Calculated properties

We ran r2SCAN on Nb3C2 (space group R-3c) and found that its enthalpy of formation is -0.61 eV atom⁻¹. We ran r²SCAN+rVV10 on BaMg3CrO12P2 (space group P-3) and found that its enthalpy of formation is -2.76 eV atom⁻¹. We ran r²SCANh on In4Se5S (space group C2/m) and found that its net magnetic moment μ is 0.00 μB/atom. When Mo8PdY7Ba16O48 (space group I4/mmm) is calculated with r²SCAN+U, the highest magnetic moment on any atom is 0.54 μB, the net magnetization is 0.07 T and the E(lowest non-FM order) − E(FM) is 1 meV per magnetic atom. When Sn2GaNi2 (space group P-3m1) is calculated with r2SCAN, the atomic volume is 16.8 Å³/atom. When interstitial H in ZrZnGa2 (space group P4/mmm) is calculated with r2SCAN, the single-atom hydrogen binding energy in the host is -0.88 eV, the relaxation volume of one H interstitial is 4.7 Å³ and the net cell magnetic moment change ΔM for one added H atom is 0.00 μB. When TaCo2K3N4 (space group P-1) is calculated with PBEsol, the net magnetic moment μ is 0.00 μB/atom. We ran HSE06 on LiLa3SiS7 (space group P63) and found that its net magnetic moment μ is 0.00 μB/atom.